Computed values

crystal  symmetry  functional  result
orthorhombic PbS2O3  Pbca  r2SCAN+rVV10  field gradient Vzz (Pb) -9.22 ×10²¹ V/m²; field gradient's asymmetry (Pb) 0.54
monoclinic C35H27N3O2  C2  r2SCAN+rVV10  mean Bader charge (C) 0.12 e; mean Bader charge (H) 0.06 e; mean Bader charge (O) -1.13 e; mean Bader charge (N) -1.21 e
4H-SrMnO3  -  r2SCAN+U  electron effective mass 2.50 m_e
Cu2ZnAsS4  I-42m  r²SCAN  interband ε2 (3 eV) 7.0; interband ε2 (5 eV) 5.0